At the rev-vdW-DF2 level, Pd3Se4 in C2/m shows a density of states within about 0.4 eV of the Fermi level of 0.512 states/eV per atom.
At the r²SCAN level, IrAg2NiAl4 in Fmm2, orthorhombic shows a density of states within about 0.4 eV of the Fermi level of 0.266 states/eV per atom.
According to HSE06, substitutional C on the B site (C_{B}) in Sc2NbB6 in P6/mmm, hexagonal (x_C = 16.7%) (remark: doubtful: the average over energy may be far from the value at the Fermi level itself, and can even change the other way) has a density of states within about 0.4 eV of the Fermi level of 0.099 states/eV per atom.
At the HISS level, a neutral Mg-site vacancy (V_{Mg}) (next to 2 Ag, 5 La, 4 Mg and 1 Rh) in Mg4La2RhAg in Amm2, orthorhombic (32-atom supercell) shows a density of states within about 0.4 eV of the Fermi level of 0.523 states/eV per atom.
At the r²SCAN level, a neutral W-site vacancy (V_{W}) in WMo3Ge5Si3 in P4mm, tetragonal (48-atom supercell) shows a density of states within about 0.4 eV of the Fermi level of 0.204 states/eV per atom.
According to HSE12s, substitutional Mg on the Ni site (Mg_{Ni}) in B20 nickel monosilicide in P2_13, cubic (1-in-16 replacement) has a density of states within about 0.4 eV of the Fermi level of 0.279 states/eV per atom.
At the r²SCAN+rVV10 level, Fe substituting for Mo (next to 4 S and 2 Se) in Mo3VS4Se4 in Imm2 (1 in 6) shows a density of states within about 0.4 eV of the Fermi level of 0.127 states/eV per atom.
At the r²SCAN level, substitutional P on the Se site (P_{Se}) (3-fold site) in Sb3Se4 in R-3m, rhombohedral (1-in-16 replacement) shows a density of states within about 0.4 eV of the Fermi level of 0.354 states/eV per atom.
According to HSE06, Mg4Au3Bi in R-3m, rhombohedral has a density of states within about 0.4 eV of the Fermi level of 0.258 states/eV per atom.
At the GGA-PBEsol level, half-Heusler DyPtSb shows a density of states within about 0.4 eV of the Fermi level of 1.971 states/eV per atom, a spin polarisation near the Fermi level of -91.24 % and a largest spin moment on one atom of 4.798 μB.
At the HSE06 level, neutral vanadium on the Ti site (site 4 of 4) in ZrTi4VN6 in P1, triclinic (36-atom supercell) shows a density of states within about 0.4 eV of the Fermi level of 0.282 states/eV per atom.
At the GGA-PBEsol level, La4BiAs2Se in P2/m, monoclinic shows a density of states within about 0.4 eV of the Fermi level of 0.324 states/eV per atom.
According to GGA-PBEsol, a neutral K vacancy (6-fold site) in K3Mn2O8 in R-3m (26-atom cell) has a density of states within about 0.4 eV of the Fermi level of 0.439 states/eV per atom, a spin polarisation near the Fermi level of 31.07 %, a net spin moment of the cell of 0.997 μB and a largest spin moment on one atom of 0.322 μB.
According to mBEEF, Hf6TiN7 in R-3, rhombohedral (remark: doubtful) has a density of states within about 0.4 eV of the Fermi level of 0.340 states/eV per atom.
At the r²SCAN level, neutral Ga on the Cr site (Ga_{Cr}) in La2CrGa6 in Fm-3m, cubic (36-atom supercell) (remark: not the ground state) shows a density of states within about 0.4 eV of the Fermi level of 0.337 states/eV per atom, a spin polarisation near the Fermi level of 5.09 % and a largest spin moment on one atom of 2.708 μB.
According to BEEF-vdW, Ca2Au4AgAl3 in P-4m2, tetragonal has a density of states within about 0.4 eV of the Fermi level of 0.420 states/eV per atom.
According to r²SCAN, Ca2CuAgCoO2S2 in I-4m2, tetragonal (remark: doubtful: the average over energy may be far from the value at the Fermi level itself, and can even change the other way) has a density of states within about 0.4 eV of the Fermi level of 0.158 states/eV per atom.
According to r²SCAN, substitutional Ge on the As site (Ge_{As}) (5-fold site) in Ca2Ni3As4 in P4mm, tetragonal (1-in-16 replacement) has a density of states within about 0.4 eV of the Fermi level of 0.506 states/eV per atom.
At the r²SCAN+D3(BJ)-ATM level, substitutional vanadium on the W site in TaW2Mo2 in R-3m, rhombohedral (1-in-14 replacement) shows a density of states within about 0.4 eV of the Fermi level of 0.427 states/eV per atom.
At the r²SCAN level, neutral Y on the Zr site (Y_{Zr}) in YZrMo4 in F-43m, cubic (24-atom supercell) shows a density of states within about 0.4 eV of the Fermi level of 0.911 states/eV per atom.
According to r²SCAN, LaRh2P2 in Fmmm, orthorhombic has a density of states within about 0.4 eV of the Fermi level of 0.383 states/eV per atom.
At the r²SCAN level, Pb2HfNbO6 in I4mm, tetragonal shows a density of states within about 0.4 eV of the Fermi level of 0.397 states/eV per atom.
According to r²SCAN, a neutral O-site vacancy (V_{O}) (site 3 of 3) in Sr2ZrTaO6 in P-1, triclinic (30-atom supercell) has a density of states within about 0.4 eV of the Fermi level of 0.268 states/eV per atom.
At the HSE06 level, a neutral Si vacancy (site 5 of 7) in Ti3WGeSi7 in P2 (36-atom cell) shows a density of states within about 0.4 eV of the Fermi level of 0.281 states/eV per atom.
According to GGA-PBEsol, substitutional Re on the W site (Re_{W}) in tungsten digermanide (WGe2) in I4/mmm, tetragonal (1-in-9 replacement) has a density of states within about 0.4 eV of the Fermi level of 0.260 states/eV per atom.
According to HSE06, substitutional Li on the Ga site (Li_{Ga}) (4-fold site) in Ca2AgGa3Ge4 in C222, orthorhombic (1-in-9 replacement) has a density of states within about 0.4 eV of the Fermi level of 0.222 states/eV per atom.
At the r²SCAN level, NbRuGe in P-6m2, hexagonal shows a density of states within about 0.4 eV of the Fermi level of 0.504 states/eV per atom.
At the GGA-PBEsol level, substitutional Cd on the Al site (Cd_{Al}) in Nb4AlC3 in P6_3/mmc, hexagonal (x_Cd = 25%) shows a density of states within about 0.4 eV of the Fermi level of 0.306 states/eV per atom.
According to r²SCAN+D3(BJ)-ATM+SOC, substitutional Hg on the Ga site (Hg_{Ga}) in CaZn3Ga in I4mm, tetragonal (1-in-5 replacement) has a density of states within about 0.4 eV of the Fermi level of 0.392 states/eV per atom.
According to r²SCAN+SOC, ordered Hf0.5Ti0.5Nb3 in Cmmm, orthorhombic has a density of states within about 0.4 eV of the Fermi level of 1.473 states/eV per atom.
At the GGA-PBEsol level, LaNi3PtGa6 in Amm2 shows a density of states within about 0.4 eV of the Fermi level of 0.405 states/eV per atom, a highest zone-centre vibration of the computed cell of 235.3 cm⁻¹ and an energy of mixing from LaPt4Ga6 and LaNi4Ga6 in the P-6m2 structure of -3.114 meV/atom.
At the HSE06 level, a neutral Pt vacancy (next to 4 Ir and 8 Pt) in Ir4Pt5 in I4/mmm (27-atom cell) shows a density of states within about 0.4 eV of the Fermi level of 0.987 states/eV per atom.